Computed values

crystal & symmetry & functional & result \\
\hline
orthorhombic La$_2$RhP & Amm2 & r2SCAN & La 5d contribution to N(E$_F$) in states per eV per La atom 0.13; La 4f contribution to N(E$_F$) in states per eV per La atom 0.026; Rh 4d contribution to N(E$_F$) in states per eV per Rh atom 0.11; P 3p contribution to N(E$_F$) in states per eV per P atom 0.073 \\
C2H3Cl3GaN & Pnma & r2SCAN+rVV10 & C–H nearest-neighbor distance 1.09 Å; C–N nearest-neighbor distance 1.15 Å; Ga–N nearest-neighbor distance 1.95 Å; Ga–Cl nearest-neighbor distance 2.15 Å \\